beta-NaFeO2-type ZnGeN₂(100) slab, 8.3 Å thick layer by DFT-PBE → mean nearest-neighbor separation 1.851 angstrom, separation of the film's two opposite outermost atomic planes 6.685 angstrom, shortest nearest-neighbor distance 1.769 angstrom
monoclinic Pb₂AlNbO₆ (space group Pm, No. 6), neutral missing Pb atom, relative to the pure elements, supercell of 30 atoms by DFT (r2SCAN) (remark: doubtful) → defect formation energy 4.3 eV
trigonal SnSi₅ (space group P3m1, No. 156) by GLLB-SC → effective mass of electrons 0.30 m0
tetragonal Ta₂NbC₃ (space group I4/mmm, No. 139) by DFT-PBE (remark: doubtful: it includes the strain energy of another functional's geometry) → ΔEf -0.6 eV per atom
CdI2-type MgBr₂, two-dimensional structure, 4L by PBE+D3 → EA 2.5 eV
AuGa2 (space group Fm-3m), Sn substituting for Ga, 1 in 16 by DFT (r2SCAN) (remark: doubtful) → N(E) within ~0.4 eV of EF 0.281 states/eV per atom
ZrSSe (space group P-3m1), sheet, 2 layers by DFT (r2SCAN) → valence band maximum below the vacuum level 6.2 eV
tetragonal Li₄BaP₂ (space group I4₁/amd, No. 141), neutral missing Ba atom, relative to the pure elements, supercell of 28 atoms by MACE-MPA-0 (machine-learned potential) → defect formation energy 3.5 eV
tetragonal LuNi₂B₂C (space group I4/mmm, No. 139), Cu incorporated on the Ni sublattice, with 25% copper by DFT (r2SCAN) (remark: doubtful: the average over energy may be far from the value at the Fermi level itself, and can even change the other way) → N(E) within ~0.4 eV of EF 0.435 states/eV per atom
tetragonal LiAgCl₂(110) slab (space group P4/mmm, No. 123), 13.3 Å thick layer by PET-OMAD-S (machine-learned potential) → γ_surf 0.1 J/m²
Ge3Si3N8 (space group Pm), Al substituting for Ge (site 3 of 3), 1 in 6 by DFT-PBE (remark: doubtful: the moment doesn't fit the electron count, so bands are partly filled on this k-mesh) → calculated largest energy gap near the Fermi level 2.999 eV, calculated energy of the lowest unoccupied state relative to the highest occupied state 0.000 eV
wurtzite MgTe (space group P6₃mc, No. 186), neutral Li interstitial defect, calculated in a cell of 36 atoms by DFT (r2SCAN) → net spin magnetisation per cell 0.996 μ_B, maximum local spin moment 0.026 μ_B
TaTi3Si4 (space group Pmmm) by DFT-PBEsol → a 3.554 angstrom, lattice parameter b 4.314 angstrom, length of lattice vector c 7.557 angstrom
trigonal Pt₃SSe₅ (space group P31m, No. 157) by PBE+D3(BJ) → volume 19 Å^3/atom
orthorhombic Hf₃ZrO₈ (space group Pmm2, No. 25), F incorporated on the O sublattice (site 2 of 6), on 1 of 16 sublattice sites by DFT-PBEsol → a 3.600 angstrom, lattice parameter b 7.156 angstrom, length of lattice vector c 5.135 angstrom, average bond length at the dopant site (2 nearest neighbors) 2.157 angstrom, atomic volume change ΔΩ/Ω0 0.301 %
Zr, (111) surface slab, about 10 Å thick, with hafnium in place of the outermost zirconium by WC → N(E) within ~0.2 eV of EF 1.561 states/eV per atom